PBE gives a sheet of IrRuCl6 (+1% uniaxial strain along a shortest lattice vector) a density of states N(E) averaged over approximately EF ± 0.2 eV of 0.900 states/eV per atom, a spin polarization near the Fermi level of -95.71 %, a highest spin magnetic moment among all atomic sites of 0.693 μ_B, a strain energy Es of 0.181 meV atom⁻¹ and a uniaxial membrane stress (negative in compression) of 0.277 N/m.
SCAN predicts that Zr3NbN4 (Pm-3m) has a density of states N(E) averaged over approximately EF ± 0.2 eV of 0.391 states/eV per atom.
PBE predicts that CaHfPt2 (Amm2) has a density of states N(E) averaged over approximately EF ± 0.2 eV of 0.503 states/eV per atom and an avg. Fermi velocity vF of 4.581 10⁵ m/s.
PBE+D3(BJ) gives PbOS (P4/nmm) (on the lattice of MoOS) a density of states N(E) averaged over approximately EF ± 0.2 eV of 0.538 states/eV per atom.
WC gives rutile molybdenum dioxide (P4₂/mnm) (remark: doubtful) a density of states N(E) averaged over approximately EF ± 0.2 eV of 0.427 states/eV per atom and a spin polarization near the Fermi level of 39.74 %.
PBE gives InCu3O2 (R-3m) (at 2.5 GPa) a density of states N(E) averaged over approximately EF ± 0.2 eV of 0.093 states/eV per atom.
PBEsol predicts that Sr₂TiTaO₆ (P4/mmm) has a density of states N(E) averaged over approximately EF ± 0.2 eV of 0.207 states/eV per atom.
LDA gives PtPdSi₂ (P2₁/m) (under biaxial strain of -3% in the (001) plane) a density of states N(E) averaged over approximately EF ± 0.2 eV of 0.260 states/eV per atom.
rev-vdW-DF2 predicts that TlNbSe2Te2 (P-6m2) has a density of states N(E) averaged over approximately EF ± 0.2 eV of 1.097 states/eV per atom.
r2SCAN predicts that Ag4SbAs (P4mm) (+3% uniaxial strain along [100]) has a density of states N(E) averaged over approximately EF ± 0.2 eV of 0.402 states/eV per atom.
AM05 predicts that TiWN (Cm) (under biaxial strain of -1.5% in the (001) plane) has a density of states N(E) averaged over approximately EF ± 0.2 eV of 0.357 states/eV per atom, a strain energy Es of 8.382 meV atom⁻¹ and an average in-plane normal stress (+ tensile, − compressive) of -7.719 GPa.
PBE gives BaTaO₃ (Pm3̄m) a density of states N(E) averaged over approximately EF ± 0.2 eV of 0.243 states/eV per atom, an arithmetic mean of the Voigt and Reuss shear moduli of 92.59 GPa, an isotropic Young's modulus in the Voigt–Reuss–Hill (VRH) scheme of 236.8 GPa, an elastic constant C11 of 345.0 GPa, an elastic constant C12 of 95.05 GPa and an elastic constant C44 of 75.64 GPa.
r2SCAN predicts that Zr₂TaC₃ (I4/mmm) has a density of states N(E) averaged over approximately EF ± 0.2 eV of 0.219 states/eV per atom.
LDA predicts that WNbCN (P4/mmm) has a density of states N(E) averaged over approximately EF ± 0.2 eV of 0.543 states/eV per atom.
rev-vdW-DF2 gives VWN2 (Imm2) a density of states N(E) averaged over approximately EF ± 0.2 eV of 0.506 states/eV per atom and an avg. Fermi velocity vF of 3.977 10⁵ m/s.
r2SCAN predicts that InAl₂As₂Bi (P3m1) (in the InAl₂As₂Sb lattice) has a density of states N(E) averaged over approximately EF ± 0.2 eV of 0.107 states/eV per atom, an arithmetic mean of the Voigt and Reuss shear moduli of 25.68 GPa, an isotropic Young's modulus in the Voigt–Reuss–Hill (VRH) scheme of 67.59 GPa, an elastic constant C11 of 96.15 GPa, an elastic constant C12 of 42.71 GPa and an elastic constant C13 of 38.16 GPa.